Calculated properties

formula; symmetry; system; method; remark; energy cost of the most favourable interchange of two atoms of different species [eV]
Heusler Co2TiAl; -; -; r2SCAN; -; 1.39
monoclinic Zr3FeSi3; No. 12; -; r2SCAN; -; 1.80
hexagonal MgPd6Si4; No. 187; -; r2SCAN; -; 1.55
orthorhombic Sr2Sn; No. 62; -; r2SCAN; another defect is cheaper; 4.18
cubic SnSi23; No. 223; -; r2SCAN; -; 1.32
tetragonal Li2SrGeS4; No. 121; -; HSE06; -; 1.52
CaFe2O4-type BaGd2O4; -; -; r2SCAN; -; 2.04
orthorhombic Mg6Ge2Si; No. 71; -; r2SCAN; -; 0.00
hexagonal ZrRuAs; No. 189; -; r2SCAN; -; 2.28
orthorhombic Sr2Ni9Sn; No. 65; -; r2SCAN; -; 0.08
rhombohedral Ba2Ni2Ir; No. 166; -; r²SCAN+rVV10; -; 0.29
orthorhombic GdCo2Ga; No. 51; -; r2SCAN; -; 0.43
PdAl3; P21/m; -; r2SCAN; -; 0.98
trigonal strontium zincate; No. 152; elements: metals; HSE06; -; 2.37
InVO4; Cmcm; -; HSE06; -; 4.12
rhombohedral KSmO2; No. 166; -; r2SCAN; -; 2.47